With r²SCAN, we obtain for O_i in a-InGaZnO4 (at a site where it rests at charge 0 as a peroxide ion, with O bonded to Ga at 2.04 Å, Zn at 2.16 Å, In at 2.27 Å, and O bonded to Ga at 2.06 Å, Ga at 2.15 Å, In at 2.42 Å) (remark: a learned potential made the glass; not checked against measurements, and a related check on crystals missed; the RPA puts such levels lower in energy; one site in one model) a transition level below conduction band (0/-2) of 0.60 eV.